Computed values

Rb3V5O14 (P31m) / r2SCAN meta-GGA / ordinary refractive index 2.158 / nc 1.661
VSe5 (Cmcm), at 600 K / r²SCAN+rVV10 / upper cut-off frequency enclosing 50% of the integrated spectral thermal conductivity κ(ω) 53 1/cm / upper cut-off frequency enclosing 90% of the integrated spectral thermal conductivity κ(ω) 117 1/cm
Cu(AsF6)2 (P-1) / r²SCAN+rVV10 / average phonon frequency of the Cu atoms 203 1/cm / average phonon frequency of the As atoms 343 1/cm / average phonon frequency of the F atoms 359 1/cm
FeCr2S4 (C2/m) / r2SCAN meta-GGA / energy above the hull (EAH) 30 meV/atom / cohesive energy (E_coh) 4.25 eV atom⁻¹ / ρ_calc 4.06 g/cm3 [experiment: FeCr2S4 (daubréelite, Fd-3m): density = 3.81 g/cm³ (measured density, natural mineral)]
chromium aluminium carbide (R-3m) / r2SCAN meta-GGA / 1D u_rms(Cr) at 298 K 0.061 Å / 1D u_rms(Al) at 298 K 0.081 Å / 1D u_rms(C) at 298 K 0.066 Å
Na5ReO6 (C2/m) / r2SCAN meta-GGA (remark: without LO-TO splitting) / ω_max(Γ) 772 1/cm
Ge4SiS6 (Cc), conduction electrons / HSE06+SOC / Seebeck coefficient at 600 K and a carrier concentration of 1e+18 cm⁻³ -654 μV/K / Seebeck coefficient at 600 K and a carrier concentration of 1e+19 cm⁻³ -456 μV/K / Seebeck coefficient at 600 K and a carrier concentration of 1e+20 cm⁻³ -261 μV/K / Seebeck coefficient at 600 K and a carrier concentration of 1e+21 cm⁻³ -91 μV/K
hexagonal barium aluminum oxide (P63), at a temperature of 300 K / r2SCAN meta-GGA / ω at 50% κph accumulation (100 nm grains) 237 1/cm / ω at 90% κph accumulation (100 nm grains) 551 1/cm